formula  space group  case  functional  result
V2W5  -  (001) film, approximately 14 Å thick, {310} in cubic notation, with molybdenum replacing the outermost tungsten  HSE06  electronic DOS in a window of about ±0.2 eV centered on the Fermi energy 0.445 states/eV per atom
TiMo2  -  (110) film, roughly 11 Å in thickness, outermost Ti sites occupied by Al  SOGGA  electronic DOS in a window of about ±0.2 eV centered on the Fermi energy 0.910 states/eV per atom
Ti2Co  -  (001) film, about 10 Å thick ({100} on the underlying cubic axes), with V for the outermost Ti  HSE12s  electronic DOS in a window of about ±0.2 eV centered on the Fermi energy 0.426 states/eV per atom; spin polarisation of the electronic states near the Fermi level 56.39 %; highest spin moment of any atom 1.798 μ_B
Ti3Co2Al3  P-62m  (10-10) surface, 17.4 Å film  PBEsol  electronic DOS in a window of about ±0.2 eV centered on the Fermi energy 0.712 states/eV per atom
(11-20) Ba2PdGe surface  R3m  film 9.0 angstroms in thickness  vdW-DF3-opt1  electronic DOS in a window of about ±0.2 eV centered on the Fermi energy 0.853 states/eV per atom
(010) Sc5SeS5 surface  P-1  film 16.4 angstroms in thickness  HSE06  electronic DOS in a window of about ±0.2 eV centered on the Fermi energy 0.273 states/eV per atom
CoSeS  P3m1  sheet, 1L  HSE06  electronic DOS in a window of about ±0.2 eV centered on the Fermi energy 0.324 states/eV per atom
YCu2Ga2  P4/nmm  (100) surface, 4.0 Å film  r2SCAN+SOC  electronic DOS in a window of about ±0.2 eV centered on the Fermi energy 0.693 states/eV per atom